Simulation summary

Within HSE03, RbICl2 (space group R-3m) (remark: without LO-TO splitting) is found to have a highest Γ-point phonon frequency of 268 cm^-1.
Within PET-OMat-S+D3(BJ) (machine-learned potential), PbBe₇S₅Se₃ (space group P3m1) (remark: without LO-TO splitting) is found to have a highest Γ-point phonon frequency of 651 cm^-1.
Within DFT-r2SCAN, Y₂ScInN₄ (space group Cmmm) (+1.2% biaxial strain in the (001) plane) (remark: without LO-TO splitting) is found to have a highest Γ-point phonon frequency of 617 cm^-1.
Within SevenNet-0 (machine-learned potential), Zn3CoN (space group P4/mmm) (-1% uniaxial strain along [001]) (remark: without LO-TO splitting) is found to have a highest Γ-point phonon frequency of 704 cm^-1.
Mn₂CoSn (space group F-43m) (-1.2% uniaxial strain along [111]) was studied in MACE-MPA-0 (machine-learned potential) (remark: without LO-TO splitting), where its highest Γ-point phonon frequency equals 216 cm^-1.
Within DFT-PBEsol, Au₂Cu₃ (space group I4/mmm) (remark: without LO-TO splitting) is found to have a highest Γ-point phonon frequency of 213 cm^-1.
Within PET-OMat-S+D3(BJ) (machine-learned potential), LiAlC (space group F-43m) (remark: without LO-TO splitting) is found to have a highest Γ-point phonon frequency of 602 cm^-1.
Within PET-OMAD-S (machine-learned potential), Na2CaHfTe4 (space group P2/m) (-2.4% biaxial strain in the (001) plane) (remark: without LO-TO splitting) is found to have a highest Γ-point phonon frequency of 211 cm^-1.
Mg2ZnS3 (space group Cc) was studied in DFT-PBEsol (remark: without LO-TO splitting), where its highest Γ-point phonon frequency equals 352 cm^-1.
CuAu-ordered CuAlSe₂ was studied in r2SCAN+D3(BJ) (remark: without LO-TO splitting), where its highest Γ-point phonon frequency equals 379 cm^-1.
ZrMo₂O₈ (space group Pmn2₁) was studied in DFT-PBEsol (remark: without LO-TO splitting), where its highest Γ-point phonon frequency equals 998 cm^-1.
Within PET-OMAD-S (machine-learned potential), PbHfO₃ (space group P2₁/m) (remark: without LO-TO splitting) is found to have a highest Γ-point phonon frequency of 654 cm^-1.